{"formula": "amorphous phase of In-Ga-Zn-O with 3:2:1 cation stoichiometry", "case": "Zn atom (bonded to 5 O; 3.69 Å from the defect) at interstitial H (charge -1; as a hydroxyl; nearest metals In at 2.4 Å, Zn at 2.4 Å, In at 2.5 Å, Ga at 2.6 Å and In at 3.1 Å)", "xc": "LAK on r²SCAN geometries", "remark": "such values missed their lab check; a learned potential made the glass; metals trap two of the electrons, and in HSE06 such forms are almost never as stable as charge +1", "⁶⁷Zn NQCC (C_Q) [MHz]": 24.4}
{"formula": "zircon (ZrSiO4)", "case": "N incorporated on the O sublattice (N_O), charge +2, spin 1/2, about C1 symmetry, nucleus: O with 1 N at 1.40 Å, 1 Si at 1.78 Å and 2 Zr at 2.45 to 2.53 Å, 1.4 Å from the atom with the most spin", "xc": "PBEsol on HSE06 geometries", "remark": "a lower, rearranged state exists", "isotropic ¹⁷O hyperfine constant A_iso [MHz]": -13.6, "¹⁷O anisotropic HFCC A_aniso (A∥ = A_iso + 2A_aniso) [MHz]": -15.3, "eQV_zz/h at the ¹⁷O nucleus [MHz]": -11.8, "Voronoi spin population of the atom [electrons]": 0.083}
{"formula": "amorphous gallium zinc oxide with an atomic Ga:Zn ratio of 1:2", "case": "O atom (neighbours Ga at 1.82 Å (which has 4 O), Zn at 1.92 Å (4 O), Zn at 1.94 Å (4 O)), quenched sample no. 3, free of defects, convolved with a 1 eV broadening function, energies calibrated on the observed peak of ZnO", "xc": "r²SCAN with half a core hole", "remark": "not checked against measurements; a learned potential made the glass", "O K-edge peak absorption cross section (single peak) [Mb]": 1.28}
{"formula": "fully H-terminated diamond(111) (1 ML, one H per top-layer C)", "case": "etch step (*C)3CH + H2O(g) → (*C)2CH(OH) + *CH (H2O breaking the C-C back bond), in-plane cell area of 0.88 nm²", "xc": "HSE06-D3(BJ)//r²SCAN+rVV10 with a CCSD(T) cluster correction", "remark": "r2SCAN+rVV10 missed its lab check on barriers", "intrinsic activation barrier (referenced to the adsorbed reactants) [eV]": 6.73, "ΔETS vs. isolated reactants [eV]": 6.63, "activation energy of the reverse reaction [eV]": 1.17, "overall forward barrier (maximum energy rise between any two states in reaction order) [eV]": 6.73}
{"formula": "adsorbed CH3CH(CH2)NC(CH2)NCH(CH3)CH3 on Ni–Si-terminated NiSi(010) (lattice constants ordered b < a < c)", "xc": "optB88-vdW//rev-vdW-DF2", "remark": "the same calculation in rev-vdW-DF2 missed its lab check; the surface itself rearranges", "formation energy relative to CH4(g), NH3(g) and H2(g) [eV]": 4.56}
{"formula": "(0001)-oriented α-Al2O3 with a hydroxylated surface, 15.3 bridge-bonded OH per nm²", "case": "reaction O-H* + SiMe3(OMe) → O-SiMe3* + MeOH (first ligand exchange), surface supercell of 1.37 nm²", "xc": "HSE06-D3(BJ)//r²SCAN+rVV10", "remark": "r2SCAN+rVV10 missed its lab check on barriers; the path ends above the lowest product, and the step's own rise may be far lower", "overall reaction barrier, maximum energy rise from any state to a subsequent state, including product desorption [eV]": 2.24}
{"formula": "(-111) surface of monoclinic HfO2, hydroxylated with 2.3 terminal and 2.3 bridging OH per nm²", "case": "reaction O-H* + O-SiH3* → (O)2SiH2* + H2 (later ligand exchange; following O-H* + SiH3(NiPr2) → O-SiH3* + HNiPr2; the grafted Si is bonded to two O of the surface), simulation cell of area 1.31 nm²", "xc": "HSE06-D3(BJ)//r²SCAN+rVV10", "remark": "the saddle covers only a later part of the step", "calculated energy gap of the thin slab including surface states at the reaction's saddle point [eV]": 5.56}
{"formula": "Ru(0001) with no preadsorbed species", "case": "band of the symmetric Ru-C stretch of CH3 bonded to three Ru (2 modes per cell) at the reacting site before the step AlMe2* → AlMe* + Me* (earlier: AlMe3 monomer dissociates at its bond to Me), simulation cell of 1.0 nm²", "xc": "r²SCAN+rVV10", "remark": "such values missed their lab check in r2SCAN+rVV10; one Me had left the Al atom beforehand, which the equation doesn't show; other bonds also changed, which the equation doesn't show", "lower end of the band's harmonic frequency range [cm-1]": 378, "harmonic wave number of the uppermost mode in the band [cm-1]": 390}
{"formula": "m-zirconia", "case": "Os incorporated on the Zr sublattice (Os_Zr), charge 0, spin 1, about C1 symmetry, nucleus: Zr with 7 O at 2.06 to 2.33 Å, 3.36 Å from the atom with the most spin", "xc": "HSE06", "remark": "hardly checked against measurements for such a metal; the isotropic part is numerically unsure by about 3 MHz; the isotropic part lacks core polarization", "a_iso(⁹¹Zr) [MHz]": -8.57}
{"formula": "perovskite BaZrO3:Mg,Nb (1 Mg_Zr + 2 Nb_Zr per 8 f.u.)", "case": "minimum-energy configuration among those examined, no residual stress, sp. gr. P4/m", "xc": "r²SCAN+rVV10", "remark": "not checked against measurements; its symmetry isn't settled", "effective number of nearest neighbors around Mg": 5.8, "maximum Mg displacement from the ideal position [angstrom]": 0.00, "mean bond distance around Nb [angstrom]": 2.001, "shortest bond distance involving niobium [angstrom]": 1.966, "effective number of nearest neighbors around Nb": 6, "maximum Nb displacement from the ideal position [angstrom]": 0.00}
{"formula": "bare 4H-SiC(11-20)", "case": "etch step CH2F2(g) → CH2 (on 1 Si) + 2 F (each on 1 Si) (CH2F2 breaking its C-F bond), 1.07 nm² cell", "xc": "transition-state theory on HSE06-D3(BJ)//r²SCAN+rVV10", "remark": "not checked against measurements; a lower path may exist; a spin crossing wasn't calculated; its electronic state is in doubt", "log10 of the rate of passing over the activation barrier in s⁻¹ per available site, gas reactant at 1 Torr, 25 °C": 0.9, "log10 of the rate of passing over the activation barrier in s⁻¹ per available site, gas reactant at 1 Torr, 250 °C": 1.5, "log10 of the rate of passing over the activation barrier in s⁻¹ per available site, gas reactant at 1 Torr, 600 °C": 2.1, "log10 k (k in s⁻¹) at 25 °C, starting from the adsorbed state": 3.0, "log10 k (k in s⁻¹) at 250 °C, starting from the adsorbed state": 7.4, "log10 k (k in s⁻¹) at 600 °C, starting from the adsorbed state": 9.8}
{"formula": "α-cristobalite SiO2(101) surface with a single-silanol density of 4.9 nm⁻²", "case": "reaction O-Mn(EtCp)* + H2O → O-Mn(OH)* + EtCpH (co-reactant's ligand exchange; following O-H* + Mn(EtCp)2 → O-Mn(EtCp)* + EtCpH; the grafted Mn is bonded to one O and one OH of the surface), surface supercell of 1.63 nm²", "xc": "rev-vdW-DF2//r²SCAN+rVV10", "remark": "not checked against measurements", "adsorption energy prior to reaction, negative for binding [eV]": -0.64, "ΔE_rxn from the separated reactants to the separated products [eV]": 0.06, "reaction energy excluding product desorption (separated reactants to adsorbed products) [eV]": -0.62, "desorption energy E_des (gaseous product) [eV]": 0.68}
{"formula": "a-InGaZnO4 surface with an areal OH density of 6.9 × 10¹⁴ cm⁻²", "case": "reaction OH* + AcOH → OAc* + H2O (surface group's replacement), simulation cell of area 1.16 nm²", "xc": "r²SCAN+rVV10", "remark": "one patch of a glass that a learned potential made; so low a frequency is only rough", "lower bound for the imaginary frequency ν‡ at the saddle point [cm-1]": 84}
{"formula": "Ti-substituted HfO2 (monoclinic, P21/c) with a Ti cation fraction of 6.25%", "case": "in-plane lattice fixed to the polar phase's (001) plane at 0% biaxial strain, most stable orientation of this phase, one Hf30Ti2O64 special quasirandom structure", "xc": "PBEsol", "remark": "not checked against measurements", "relative energy (polar Pca2_1 film = 0) [meV per formula unit]": -57.9}
{"formula": "ruthenium aluminide", "sg": "Pm-3m, #221", "case": "antisite disorder, Bragg–Williams order parameter 0.75, with 1 for perfect order and 0 for complete disorder, initialized ferromagnetically", "xc": "LDA on PBEsol geometries", "average local moment magnitude [μ_B]": 0.02, "largest absolute magnetic moment on any atom [μ_B]": 1.10}
{"formula": "Al diffusion along the coincidence-site-lattice interface between Rh(111) and O-terminated α-quartz SiO2(0001)", "case": "surface cell ratio 13:4, misorientation 13.9°, ε1 = -1.5% and ε2 = -1.5% in SiO2", "xc": "r²SCAN", "remark": "this method missed its lab check; an idealized interface; metastable, as the host can rebuild around the defect", "diffusion activation energy along [-101], including any defect formation [eV]": 2.31, "diffusion activation energy along [1-21], including any defect formation [eV]": 2.31, "activation energy difference relative to bulk diffusion, along the easiest direction [eV]": -1.15, "Qgb,min − Q_bulk + E_seg [eV]": -3.67}
{"formula": "wurtzite gallium nitride", "sg": "P63mc, #186", "case": "defect pair of Sn incorporated on the Ga sublattice and interstitial F (Sn_Ga–F_i), charge 0, Cs symmetry, local vibrational mode: the highest of 6, mostly of atoms other than the defect's F", "xc": "HSE06 at r²SCAN's lattice", "harmonic wavenumber [cm-1]": 814}
{"formula": "the first intermediate in the aqueous cleavage of the V-O bond of VO(OH)2-OVO(OH)2 (a cluster model of V2O5) by HF", "case": "3 further explicit waters, etchant at 1 mol/L, a path on which the metal first binds the new group; at this point: with the bond whole and a new group other than water on the metal", "xc": "B3LYP-D4/C-PCM", "V–O(leaving group) distance [angstrom]": 1.818, "d(V–F) of the new bond [angstrom]": 1.791, "angle θ between the newly formed bond and the bond to the leaving group (LG) [°]": 110}
{"formula": "amorphous phase of In-Ga-Zn-O with 4:1:1 cation stoichiometry", "case": "O atom (neighbours In at 2.08 Å (which has 4 O), In at 2.19 Å (5 O), In at 2.22 Å (5 O); 2.12 Å from the defect) at an O vacancy with one H 4.0 Å away (charge -1; as H on metal; the missing O was bonded to 4 In; the metals nearest to the vacant site are In at 1.7 Å, In at 1.9 Å, In at 2.0 Å, Zn at 3.7 Å and Ga at 3.8 Å)", "xc": "LAK on r²SCAN geometries", "remark": "such values missed their lab check; a learned potential made the glass; metals trap two of the electrons, and in HSE06 such forms are almost never as stable as charge +1", "nuclear quadrupole coupling constant C_Q of ¹⁷O [MHz]": 5.50, "EFG asymmetry parameter η": 0.15}
{"formula": "gold", "sg": "Fm-3m, #225", "case": "Sc on Au's site at the 1/2⟨110⟩ 60° dislocation, b = 1/2⟨110⟩, line direction ⟨110⟩, slip plane (111), defect spacing of 8.7 Å along the line", "xc": "r²SCAN on PBEsol geometries", "remark": "this method missed its lab check in other metals", "defect–dislocation binding energy, positive for attraction [eV]": 0.01}
{"formula": "disilicon dinitride oxide", "case": "recoiling Si atom, sinoite, lattice a > b > c, PKA coordinated by 3 N + 1 O, 200 atoms, T = 0 K, launched ≈3° off [100], 59° off the direction to a bonded neighbour, its line missing the N atom 0.9 Å ahead by 1.5 Å, E_PKA = 51.4 eV, one trajectory", "xc": "HSE06 on r²SCAN geometries", "remark": "not checked against measurements", "trajectory's peak potential energy above that of the defect-free crystal [eV]": 40.87}
{"formula": "O vacancy holding one H in amorphous In-Hf oxide (In:Hf = 5:1)", "case": "mean over sites, Fermi level at the conduction band minimum, against ½O2 and ½H2", "xc": "HISS", "remark": "a learned potential made the glass; not checked against measurements; some of its traps are shallow in r2SCAN, and may ionise in a larger cell", "formation energy at charge -1 [eV]": 4.43}
{"formula": "isolated Cl adatom on Al(110)", "xc": "transition-state theory on r²SCAN+rVV10", "remark": "this method missed its lab check on barriers", "surface-diffusion hop rate per path, lowest-barrier direction, 25 °C [s⁻¹]": 7e+09, "surface-diffusion hop rate per path, lowest-barrier direction, 100 °C [s⁻¹]": 2.1e+10, "surface-diffusion hop rate per path, lowest-barrier direction, 250 °C [s⁻¹]": 7.2e+10}
{"formula": "clean Ge(100)-p(2×2) surface with asymmetric dimers", "case": "C atom (in C6H18HfN3; bonded to 3 H and N; C-N 1.46 Å; one of 4 alike) of the adsorbed product of the step Hf(NMe2)3* → Hf(NMe2)2* + NMe2* (earlier: Hf(NMe2)4 dissociates at its bond to NMe2), θ = 0.78 nm⁻²", "xc": "r²SCAN on r²SCAN+rVV10 geometries", "remark": "the product may have lower forms", "Bader effective charge of carbon in the ground state [e]": 0.34, "QTAIM charge of C in the presence of the core hole, including the hole's charge [e]": -0.78, "number of electrons gained by the adsorbate on core-hole formation from Bader analysis, which overestimates the charge transfer": 0.30, "range (max − min) of C 1s shifts over like atoms in the initial-state approximation [eV]": 0.42}
{"formula": "H-terminated Si0.5Ge0.5(100)-(2×1), one H per dimer atom, with added O at 13.1 nm⁻²", "case": "recoil ejection of H from the surface, outermost H atom with 1 H-O bond to the surface, 6.822 eV recoil along the outward surface normal, 1.22 nm² cell, 0 K, single trajectory", "xc": "r²SCAN molecular dynamics", "atomic-sphere magnetic moment of the H at t = 1.53 fs [μ_B]": 0.00, "atomic-sphere magnetic moment of the H at t = 3.34 fs [μ_B]": 0.00, "atomic-sphere magnetic moment of the H at t = 6.22 fs [μ_B]": 0.22, "atomic-sphere magnetic moment of the H at t = 12.96 fs [μ_B]": 0.36}
{"formula": "dangling bond of O3≡Ge• type near the Ge(110)/GeO2 interface", "case": "in a-GeO2 2.0 Å from interface 2, Fermi energy at the Ge valence-band edge, against the isolated H2 molecule", "xc": "HSE06", "remark": "one site in one model; not checked against measurements", "defect formation energy at charge +1, measured from the H-passivated configuration of the site [eV]": 1.19, "defect formation energy at charge 0, measured from the H-passivated configuration of the site [eV]": 1.16, "defect formation energy at charge -1, measured from the H-passivated configuration of the site [eV]": 1.74}
{"formula": "amorphous indium zinc oxide with an atomic In:Zn ratio of 1:5", "case": "Zn atom (bonded to 4 O; 3.67 Å from the defect) at an O vacancy holding one H (charge -1; as H on metal; the missing O was bonded to 2 In and 2 Zn; nearest metals Zn at 1.8 Å, Zn at 2.0 Å, In at 2.3 Å, In at 2.7 Å and Zn at 3.4 Å)", "xc": "r²SCAN", "remark": "such values missed their lab check; a learned potential made the glass; it may ionize in a larger cell; metals trap two of the electrons, and in HSE06 such forms are almost never as stable as charge +1", "⁶⁷Zn NQCC (C_Q) [MHz]": -11.1, "EFG asymmetry parameter η": 0.81}
{"formula": "bilayer of GaSe-type Ga2SSe (S-Ga-Ga-Se from the bottom) on PtSe2 in AbC BccB stacking", "case": "stacking listed bottom to top, anions in uppercase, layers strained to a common in-plane lattice constant", "xc": "rev-vdW-DF2", "remark": "not checked against measurements; sensitive to the choice of valence shells", "energy relative to AbC AbbA stacking [meV per unit cell]": 9.68, "interlayer distance between facing atomic planes [angstrom]": 3.123}
{"formula": "gallium arsenide", "sg": "F-43m, #216", "case": "ordered alloy with Si on 1 of 8 Ga sites, cell formula Ga7SiAs8, SG F-43m, charge 0, shear plane (111), shear direction [11-2], other σij = 0", "xc": "r²SCAN", "Ga-As bond length (most elongated bond of this type) under a shear strain of 17.5% [angstrom]": 2.482, "Ga-As bond length (most elongated bond of this type) under a shear strain of 21% [angstrom]": 2.496, "Ga-As bond length (most elongated bond of this type) under a shear strain of 24.5% [angstrom]": 2.513, "Ga-As bond length (most elongated bond of this type) under a shear strain of 28% [angstrom]": 2.534, "Ga-As bond length (most elongated bond of this type) under a shear strain of 31.5% [angstrom]": 2.560, "Ga-As bond length (most elongated bond of this type) under a shear strain of 35% [angstrom]": 2.589}
{"formula": "HCOOH(ads) → HCO(ads) + OH(ads) on Cl-covered Mo(321), initial Cl coverage 7.2 atoms nm⁻²", "case": "A = 1.11 nm²", "xc": "r²SCAN+rVV10//rev-vdW-DF2", "remark": "the same calculation in rev-vdW-DF2 missed its lab check on clean surfaces' barriers", "activation barrier for the back reaction starting from separately adsorbed products [eV]": 2.09, "ΔETS relative to the clean surface (gas-phase reference for both) [eV]": 0.93}
{"formula": "reaction Al(hfac)(CH3)2* → Al(hfac)(CH3)* + CH3* on Rh(100)", "case": "hfac: hexafluoroacetylacetonate", "xc": "harmonic transition-state theory on RPBE//rev-vdW-DF2", "log10(k_rev/s⁻¹) at 300 °C, per site at unit coverages": 3.8, "log10 of the probability of reaction per surface impingement from the gas at 300 °C": -9.7}
{"formula": "hydroxylated anatase TiO2(001), with 4.7 terminal OH per nm²", "case": "I atom (bonded to Hf) of intact adsorbed HfI4, coverage 0.78 per nm²", "xc": "r²SCAN on r²SCAN+rVV10 geometries", "remark": "the real surface's full reconstruction is left out", "Bader effective charge of iodine in the ground state [e]": -0.55, "QTAIM charge of I in the presence of the core hole, including the hole's charge [e]": 0.12, "number of electrons gained by the adsorbate on core-hole formation from Bader analysis, which overestimates the charge transfer": 0.25}